Calculated properties

We ran r²SCAN+rVV10 shifted to the HSE06 gap on Rb2LiSb (Cmcm) and found that its theoretical offset of the absorption onset above the band gap is 0.27 eV, its photon energy at which the direct absorption coefficient reaches 10 μm⁻¹ is 2.32 eV, its α_dir(589 nm) is 5.8 per μm and its ideal solar cell efficiency η (thickness L = 0.5 μm, direct absorption) is 23.8 %.